Computed values

RuNiAl$_2$ (P4/mmm) was studied in r2SCAN, where its lattice constant a equals 4.073 Å, its lattice constant c equals 3.013 Å, its density equals 7.102 g/cm³, its mean distance to the nearest neighbour equals 2.533 Å and its mean distance from Ni to its 8 nearest neighbours equals 2.533 Å.